C8H5Cl2NO2S4 (space group P-1) was studied in r2SCAN+rVV10, where its calculated band gap equals 2.23 eV.
Within HSE06, CeRuH$_{5}$ (space group Immm) is found to have a calculated band gap of 1.30 eV.
BaPt$_{3}$P$_{2}$ (space group C2/m) was studied in r2SCAN, where its calculated band gap equals 0.07 eV.
Within GW (G0W0 from r2SCAN), CdGaSbS (space group R3m) is found to have a calculated band gap of 1.03 eV.
Within r2SCAN, Mg$_{4}$Ni (space group I4/m) is found to have a calculated band gap of 0.00 eV.
Within r2SCAN, Cu$_{4}$GeP$_{8}$ (space group I4$_{1}$/a) is found to have a calculated band gap of 1.37 eV.
ScAsTe (space group P4/nmm) was studied in r2SCAN, where its calculated band gap equals 0.00 eV.
Zn2BeCl6 (space group C2/c) was studied in HSE06, where its calculated band gap equals 6.08 eV.
TlTcCl4 (space group P-1) was studied in HSE06, where its calculated band gap equals 2.26 eV.
RbPaO$_{2}$S (space group P4mm) was studied in HSE06, where its calculated band gap equals 3.43 eV.
Mn$_{2}$HfTe$_{4}$ (space group C2/m) was studied in r2SCAN+rVV10, where its calculated band gap equals 0.12 eV.
Within r2SCAN, Ti$_{3}$AuO (space group Cmcm) is found to have a calculated band gap of 0.00 eV.
Within r2SCAN, K$_{2}$MoO$_{3}$(SeO$_{3}$) (space group P2$_{1}$/c) is found to have a calculated band gap of 3.80 eV.
Within r2SCAN+rVV10, AlTi$_{4}$Te$_{8}$ (space group F$\bar{4}$3m) is found to have a calculated band gap of 0.12 eV.
Within r2SCAN, Y$_{3}$Ga$_{8}$Al$_{3}$ (space group Immm) is found to have a calculated band gap of 0.00 eV.
Within HSE06, CuScTeO$_{6}$ (space group P4$_{2}$nm) is found to have a calculated band gap of 1.95 eV.